Ge dangling bond with mixed back-bonding (two Si, one Ge) near SiO2-covered relaxed Si0.5Ge0.5(001), 0.9 Å into the Si0.5Ge0.5 from interface 1, total charge +1, reaction: Ge-H + H on an anion → bare Ge + H2 by HISS (remark: one path at one site in one model; the same calculation in HSE06 missed its lab check) -> transition state energy (ETS) with respect to the isolated neutral DB, gaseous H2 and a hole at the Si0.5Ge0.5 valence band edge 0.80 eV, final-state energy minus the summed energies of the lone neutral dangling bond, gas-phase H2 and a hole at the Si0.5Ge0.5 valence band edge 0.18 eV